First-principles data

* adsorbed COS on clean Pnma NiSi(010), with b the shortest cell edge, coverage 0.89 per nm², intact: r2SCAN+rVV10 (remark: the thin slab distorts; the surface is metastable, as it has a lower form) shortest S-Ni bond length between adsorbate and surface 2.40 angstrom, shortest S-Si bond length between adsorbate and surface 2.33 angstrom, shortest C-Si bond length between adsorbate and surface 1.90 angstrom, shortest O-Si bond length between adsorbate and surface 1.79 angstrom, largest change in S-C bond length on adsorption 0.192 angstrom, largest change in C-O bond length on adsorption 0.156 angstrom